[r2SCAN+rVV10] α-cristobalite SiO2(101) with 4.9 single silanols per nm², band of the bend of CH bonded to two C and Ru (mixed with the C-C stretch of CH bonded to two C and Ru; the 3rd highest in wavenumber of 5 such; 2 modes per cell) at the reacting site before the step O-Ru(C5H5)* + H2O + H2O → O-Ru(OH)* + CpH + H2O (earlier: RuCp2 binds at O-H and loses Cp as CpH), 1.6 nm² cell (remark: such values missed their lab check in r2SCAN+rVV10): harmonic wavenumber (intensity-weighted mean) = 1055 cm-1